According to HSE06 (partly with r2SCAN force constants) + T-matrix and Boltzmann transport, lead substituting for carbon in 4H-silicon carbide (4H polytype, hexagonal (h) C site, neutral, averaged over directions) (remark: the same calculation in r2SCAN missed its lab check; rough, as it's largely extrapolated to long waves; from a small supercell, whose images affect the defect strongly) has a lattice thermal conductivity κL (300 K, 1e21 defects/cm³) of 32.1 W/mK.